## SnSi4C3Ge2 in Cm
PBEsol results
lattice constant a: 5.973 Å
lattice constant b: 3.449 Å
lattice constant c: 14.86 Å

## Ga4 In2 P3 Sb3 in #25, cadmium substituting for indium (CdIn), 1 in 4
r²SCAN results
lattice constant a: 4.062 Å
lattice constant b: 12.83 Å
lattice constant c: 5.941 Å
mean distance from the doped site to its 4 nearest neighbours: 2.706 Å
change in volume per atom: -1.083 %

## NbW in Cmmm
PBEsol results
lattice constant a: 3.195 Å
lattice constant b: 4.524 Å
lattice constant c: 4.537 Å
density: 14.02 g/cm³
mean distance to the nearest neighbour: 2.769 Å
shortest distance between two atoms: 2.769 Å

## LiAg7 in Fm-3m, Ni substituting for Ag (next to 12 Ag), 1 in 28
LDA results
lattice constant a: 7.925 Å
mean distance from the doped site to its 12 nearest neighbours: 2.755 Å
change in volume per atom: -1.426 %

## Al1 Cu1 Ta2 in #47
PBEsol results
lattice constant a: 2.814 Å
lattice constant b: 3.977 Å
lattice constant c: 5.532 Å

## La1 Pd2 Sb4 Sc1 in #99
PBE results
lattice constant a: 4.464 Å
lattice constant c: 9.603 Å
density: 7.670 g/cm³
mean distance to the nearest neighbour: 2.944 Å
mean distance from Sc to its 12 nearest neighbours: 3.170 Å

## Cd1 Mg1 Se4 Sn2 in #65, chlorine substituting for selenium (ClSe) (next to 1 Cd, 1 Mg and 4 Sn), 25% Cl
PBE results
lattice constant a: 8.416 Å
lattice constant b: 12.15 Å
lattice constant c: 4.138 Å
mean distance from the doped site to its 6 nearest neighbours: 3.084 Å
change in volume per atom: 5.079 %

## rutile vanadium dioxide in #136, antimony substituting for vanadium (Sb_{V}), 1 in 8
PBEsol results
lattice constant a: 4.556 Å
lattice constant c: 2.880 Å
mean distance from the doped site to its 6 nearest neighbours: 1.994 Å
change in volume per atom: 3.517 %